formula  case  functional  maximum restoring force on SiF3 [eV/Å]  SiF3 displacement along the outward normal at peak force [Å]  polar emission angle of SiF3 on clearing the surface [degrees]  E_∥ of SiF3 as it clears the surface [eV]  kinetic energy of the SiF3 group about its centre of mass as it comes free [eV]  total kinetic energy of the slab atoms at the moment the SiF3 comes clear [eV]
Si0.5Ge0.5(100)-(2×1):H surface (initially one H per dimer atom) with HF added at a coverage of 2.4 nm⁻²  recoil ejection of SiF3 from the surface, SiF3 with 1 Si-Ge bond to the surface given 4.088 eV of translational energy straight out along the normal, its Si starting 1.01 Å under the highest atom, single run in a 1.22 nm² cell at 0 K  r2SCAN molecular dynamics  2.00  0.77  29  0.08  0.06  0.20